Simulation summary

scalar-relativistic r²SCAN predicts that an isolated In⁰–Hf⁰ atom pair (lowest electronic state found, positive when Hf carries the partial positive charge) has a dipole moment with the atoms 0.9 Å apart of 5.09 D, a dipole moment with the atoms 1 Å apart of 0.82 D, a dipole moment with the atoms 1.1 Å apart of 1.42 D, a dipole moment with the atoms 1.2 Å apart of 2.01 D, a dipole moment with the atoms 1.3 Å apart of 2.39 D and a dipole moment with the atoms 1.4 Å apart of 2.48 D. harmonic transition-state theory on optB88-vdW//rev-vdW-DF2 predicts that Ta(CH<sub>3</sub>)Cl* → TaCl* + CH<sub>3</sub>* on the N-terminated ε-TaN(10-11) surface (remark: the same calculation in rev-vdW-DF2 missed its lab check on barriers) has a log10(k<sub>f</sub>/s⁻¹) at 200 °C of 7.1, a log10(k<sub>f</sub>/s⁻¹) at 300 °C of 8.2, a log10(k<sub>f</sub>/s⁻¹) at 400 °C of 8.9 and a log10 of the reverse rate constant in s⁻¹ at 300 °C, per site at unit coverages of 7.3. DFT (PBEsol) predicts that Cu_3 on a bare (110)-oriented rutile TiO<sub>2</sub> substrate (lowest-energy isomer identified, without surface reaction) (remark: the same calculation in r2SCAN+rVV10 missed its lab check; depends on the slab's thickness) has an energy released per atom when isolated adatoms aggregate into the cluster (positive if exothermic) of 0.43 eV, an energy required to detach a single atom from the cluster onto the bare surface as an isolated adatom of 0.68 eV, an energy per atom relative to the bulk metal of 1.50 eV and an energy released per atom on forming the adsorbed cluster from free gas-phase atoms (positive if exothermic) of 2.57 eV. PBEsol + Landauer transport predicts that interstitial O at the asymmetric 64° grain boundary (8 -9 1 12)/(3 2 -5 -18) in hcp Ru (site ranked 134 of 159 from the most stable by a learned potential, 0.8 solute atoms per nm²) (remark: the same calculation in r2SCAN missed its lab check on pure metals' clean boundaries) has an excess specific resistance relative to the clean boundary of 0.068 fΩ m², a resistance-area product of 0.759 fΩ m², a mean reflection coefficient for electrons arriving from the (8 -9 1 12) grain of 55.7 %, a mean reflection coefficient for electrons arriving from the (3 2 -5 -18) grain of 57.5 % and a G/A (Landauer) of 0.7454 ×10¹⁵ S/m².